DD-r2SCAN run on monoclinic HfO2, lanthanum-hydrogen pair (La_Hf–H_i), total spin moment of 1 μB in the +1 charge state and 0 μB in the 0 charge state, with a metastable structure in the 0 charge state finished: mass-weighted lattice relaxation ΔQ between the +1 and 0 charge states = 3.69 amu^½ Å, peak atomic displacement for the +1/0 charge-state pair = 0.22 Å